Computed values

| Crystal | Case | Theory | d_min(H_molecule–H_inhibitor) [Å] | h(Hf) of the precursor above the uppermost heavy atom of the unperturbed layer [Å] | net Bader charge on the adsorbed molecule [e] |
|---|---|---|---|---|---|
| clean ruthenium (0001) surface | tetrakis(dimethylamido)hafnium adsorbed on a full inhibitor layer of acetic acid (bound by AcOH → C2H3O2* + ½ H2; 7.6 per nm²), 1.57 nm² periodic slab model | r2SCAN+rVV10 | 2.26 | 4.2 | 0.01 |